Fm-3m Pt(100) on F-43m InP(100), fit 3; r2SCAN+rVV10 with HSE06 band edges (remark: this method failed a lab check: a barrier's change between two metals on one substrate); electron barrier: 0.704 eV; hole barrier: 0.678 eV; vs experiment: Pt on InP: Schottky barrier for electrons 0.52 eV ((110) face, 300 K, n-type, chemically etched surface, I-V), Schottky barrier for holes 0.72 eV (in air)
monolayer HfSe$_2$/Au(110); r2SCAN+rVV10 with HSE06 band edges (remark: this method failed a lab check: a barrier's change between two contacts, against spectra); electron barrier: 0.228 eV; hole barrier: 0.908 eV
PtSn$_2$(111) contact to ThCu$_2$P$_2$(0001); r2SCAN+rVV10 with HSE06 band edges (remark: this method failed a lab check: a barrier's change between two metals on one substrate); electron barrier: 0.0490 eV; hole barrier: 0.300 eV
Cu$_2$SnTe$_3$(010) contact to GeAsSe(001); r2SCAN+rVV10 with HSE06 band edges (remark: this method failed a lab check: a barrier's change between two metals on one substrate); electron barrier: 0.674 eV; hole barrier: 1.60 eV
P4/mmm TiAl(101) on I4/mmm KAgO(101); r2SCAN+rVV10 with HSE06 band edges (remark: this method failed a lab check: a barrier's change between two metals on one substrate); electron barrier: 0.584 eV; hole barrier: 2.38 eV
TiSi(001) contact to MgSe$_2$(110); r2SCAN+rVV10 with HSE06 band edges (remark: this method failed a lab check: a barrier's change between two metals on one substrate); electron barrier: 1.17 eV; hole barrier: 1.50 eV
monolayer HfSe$_2$/NiTe$_2$; r2SCAN+rVV10 with HSE06 band edges (remark: this method failed a lab check: a barrier's change between two contacts, against spectra); electron barrier: 0.247 eV; hole barrier: 0.889 eV
Ni(111) on ZnTiO3(10−14) (ilmenite structure); r2SCAN+rVV10 with HSE06 band edges; electron barrier: 1.56 eV
Im-3m K(111) on R-3 SbI3(0001); r2SCAN+rVV10 with HSE06 band edges (remark: this method failed a lab check: a barrier's change between two metals on one substrate); electron barrier: 0.0660 eV; hole barrier: 2.12 eV
Ge(111) covered by BaSi; r2SCAN with HSE06 band edges; electron barrier: 0.617 eV; hole barrier: 0.0358 eV
monolayer WSSe (S side down)/In(001); r2SCAN+rVV10 with HSE06 band edges (remark: this method failed a lab check: a barrier's change between two contacts, against spectra); electron barrier: 0.370 eV; hole barrier: 1.56 eV
monolayer WSSe (Se side down)/Cd(0001); r2SCAN+rVV10 with HSE06 band edges (remark: this method failed a lab check: a barrier's change between two contacts, against spectra); electron barrier: 0.649 eV; hole barrier: 1.28 eV
LaGa$_2$(10$\bar{1}$2) contact to ZnSnSb$_2$(110); r2SCAN+rVV10 with HSE06 band edges (remark: this method failed a lab check: a barrier's change between two metals on one substrate); electron barrier: 0.202 eV; hole barrier: 0.160 eV
P6/mmm YB2(10-10) on R-3m RbTbSe2(10-14); r2SCAN+rVV10 with HSE06 band edges (remark: this method failed a lab check: a barrier's change between two metals on one substrate; 4f levels left out); electron barrier: 1.06 eV; hole barrier: 1.48 eV
Pt(110) contact to TiP$_2$S$_6$(100); r2SCAN+rVV10 with HSE06 band edges (remark: this method failed a lab check: a barrier's change between two metals on one substrate); electron barrier: 0.535 eV; hole barrier: 1.79 eV
film of Os(0001) on X1 oxyorthosilicate-type La$_2$SiO$_5$(100); r2SCAN+rVV10 with HSE06 band edges; electron barrier: 3.13 eV
Ge(110) covered by Mg; r2SCAN with HSE06 band edges; electron barrier: 0.576 eV; hole barrier: 0.0767 eV
monolayer GaS/Os(0001); r2SCAN+rVV10 with HSE06 band edges (remark: this method failed a lab check: a barrier's change between two contacts, against spectra); electron barrier: 0.740 eV; hole barrier: 2.53 eV
P21/c MoO2(100) on P-62m CaP(10-10), fit 2; r2SCAN+rVV10 with HSE06 band edges (remark: this method failed a lab check: a barrier's change between two metals on one substrate); electron barrier: 0.883 eV; hole barrier: 0.143 eV
Pd$_2$Si(10$\bar{1}$0) contact to InGaSb$_2$(100) [zincblende (110)]; r2SCAN+rVV10 with HSE06 band edges (remark: this method failed a lab check: a barrier's change between two metals on one substrate); electron barrier: -0.108 eV; hole barrier: 0.221 eV
tetragonal YSi$_2$(001) contact to BeO(10$\bar{1}$0); r2SCAN+rVV10 with HSE06 band edges (remark: this method failed a lab check: a barrier's change between two metals on one substrate); electron barrier: 4.84 eV; hole barrier: 4.76 eV
TiSi$_2$(010) (Cmcm) contact to K$_3$Sb(0001); r2SCAN+rVV10 with HSE06 band edges (remark: this method failed a lab check: a barrier's change between two metals on one substrate); electron barrier: 0.591 eV; hole barrier: 0.278 eV
Pbcn Mo2C(010) on R-3m MgCN2(01-12); r2SCAN+rVV10 with HSE06 band edges (remark: this method failed a lab check: a barrier's change between two metals on one substrate); electron barrier: 1.98 eV; hole barrier: 3.05 eV
V$_2$AlC(0001) contact to BaMg$_2$Sb$_2$(0001), coincidence cell 2; r2SCAN+rVV10 with HSE06 band edges (remark: this method failed a lab check: a barrier's change between two metals on one substrate); electron barrier: 0.0802 eV; hole barrier: 1.09 eV
Pt(100) contact to cubic SrZrO$_3$(100); r2SCAN+rVV10 with HSE06 band edges (remark: this method failed a lab check: a barrier's change between two metals on one substrate); electron barrier: 2.76 eV; hole barrier: 2.09 eV
Pmmn Ag3Sn(001) on Fm-3m LiBr(100); r2SCAN+rVV10 with HSE06 band edges (remark: this method failed a lab check: a barrier's change between two metals on one substrate); electron barrier: 2.86 eV; hole barrier: 3.27 eV
P63/mcm Zr5Al3C(10-10) on Fd-3m ZnGa2O4(110); r2SCAN+rVV10 with HSE06 band edges (remark: this method failed a lab check: a barrier's change between two metals on one substrate); electron barrier: 0.206 eV; hole barrier: 4.21 eV
Ni$_3$S$_2$(10$\bar{1}$1) contact to LaN(100); r2SCAN+rVV10 with HSE06 band edges (remark: this method failed a lab check: a barrier's change between two metals on one substrate); electron barrier: -0.0250 eV; hole barrier: 0.667 eV
monolayer WSi2N4 on Re(0001); r2SCAN+rVV10 with HSE06 band edges (remark: this method failed a lab check: a barrier's change between two contacts, against spectra); electron barrier: 0.898 eV; hole barrier: 1.80 eV
AlGaAs$_2$(001) covered by Ti$_2$AlC; r2SCAN with HSE06 band edges (remark: this method failed a lab check: a barrier's change between two contacts on one III–V crystal; this method failed a lab check: a barrier's change between two nitrides or other such compounds on Si or Ge); electron barrier: 0.773 eV; hole barrier: 0.966 eV
InAlP$_2$(001) covered by Mo$_3$Si; r2SCAN with HSE06 band edges (remark: this method failed a lab check: a barrier's change between two contacts on one III–V crystal; this method failed a lab check: a barrier's change between two nitrides or other such compounds on Si or Ge); electron barrier: 0.971 eV; hole barrier: 1.26 eV
AlSb(001) covered by Hf; r2SCAN with HSE06 band edges (remark: this method failed a lab check: a barrier's change between two contacts on one III–V crystal; this method failed a lab check: a barrier's change between two nitrides or other such compounds on Si or Ge); electron barrier: 0.929 eV; hole barrier: 0.643 eV